a free-standing (100) film of 8 cation layers cut from tetragonal (P42/nmc) ZrO2, indexed on a 3.6 × 3.6 × 5.2 Å cell, at -1.5% biaxial strain, bare
functional: one-shot HSE06 on r2SCAN+rVV10 orbitals and geometries
remark: not checked against measurements; the film left that phase as it relaxed, and what it became depends on the search
slab excess energy over the equally strained bulk, divided by the combined area of both faces: 1.180 J m-2
ΔE vs. unstrained bulk m-phase (P21/c): 442.5 meV per cation

freestanding Hf0.5Zr0.5O2 membrane with (111) faces and 2 cation layers, derived from the centrosymmetric Pbcn polymorph, indices in the a, b, c = 4.9, 5.7, 5.2 Å setting, Hf/Zr alternating plane by plane, adsorbate-free
functional: r2SCAN+rVV10
remark: not checked against measurements; the film left that phase as it relaxed, and what it became depends on the search
slab energy in excess of the bulk crystal divided by the total area of both surfaces: 1.473 J m-2
ΔE vs. bulk monoclinic (P21/c): 1243.3 meV per cation
unsigned vacuum potential jump ΔV_vac between opposite faces: 0.02 eV

freestanding (101)-oriented monoclinic HfO2 (P21/c) thin film with a thickness of 3 cation layers, clean surface
functional: PBEsol on r2SCAN+rVV10 geometries
remark: not checked against measurements; the film left that phase as it relaxed, and what it became depends on the search
slab energy in excess of the bulk crystal divided by the total area of both surfaces: 1.494 J m-2
ΔE vs. bulk monoclinic (P21/c): 1269.4 meV per cation
unsigned vacuum potential jump ΔV_vac between opposite faces: 0.00 eV

unsupported (0001) nanosheet of 6 cation layers taken from the wurtzite polymorph of ZnO (P6_3mc), bare, faces named by its polarization as cut
functional: r2SCAN on r2SCAN+rVV10 geometries
remark: not checked against measurements; the film left that phase as it relaxed, and what it became depends on the search
slab energy in excess of the bulk crystal divided by the total area of both surfaces: 1.732 J m-2
energy relative to bulk wurtzite (P63mc): 325.8 meV per cation
vacuum level of the positively polarized surface relative to the negatively polarized surface: 0.00 eV